{"formula": "OH-terminated SiO₂(101) (α-cristobalite, single silanols, 4.9 OH nm⁻²)", "case": "etch step (*O)3SiBr + HF(g) + H2O(g) → (*O)3SiF + HBr(g) + H2O(g) (HF replacing Br, with H2O as the proton's relay), 1.63 nm² slab model", "xc": "rev-vdW-DF2//r²SCAN+rVV10", "remark": "not checked against measurements", "co-adsorption energy of both molecules before reaction (negative if bound) [eV]": -1.31, "reaction energy (from the separated reactants to the separated products) [eV]": -0.51, "reaction energy (from the separated reactants to the adsorbed products, before desorption) [eV]": -1.33, "desorption energy of both gaseous products [eV]": 0.83}
{"formula": "mono-H-terminated Si(100)-(2×1) (one H bonded to each dimer atom)", "case": "etch step (*Si)2(*SiH)SiH + HF(g) + NH3(g) → (*Si)2(*SiH)SiF + H2(g) + NH3(g) (HF replacing H, with NH3 as the proton's relay), A = 1.18 nm² per surface cell", "xc": "RPBE//r²SCAN+rVV10", "remark": "not checked against measurements", "co-adsorption energy of both molecules before reaction (negative if bound) [eV]": -0.26, "reaction energy (from the separated reactants to the separated products) [eV]": -0.85, "reaction energy (from the separated reactants to the adsorbed products, before desorption) [eV]": -0.63, "desorption energy of both gaseous products [eV]": -0.22}